crystal  space group  system  theory  remark  E<sub>f</sub> [eV per atom]
ScB<sub>3</sub>O<sub>6</sub>  C2, #5  -  LAK  doubtful: it includes the strain energy of another functional's geometry  -2.91
Ni<sub>8</sub>Ge<sub>3</sub>Si<sub>5</sub>  Cm, #8  -  PBEsol  -  -0.50
MgHgBr<sub>4</sub>  -  two-dimensional crystal  PBEsol  -  -1.10
CuGe3Te4  Cmmm  -  MACE-MPA-0 (machine-learned potential)  -  -0.05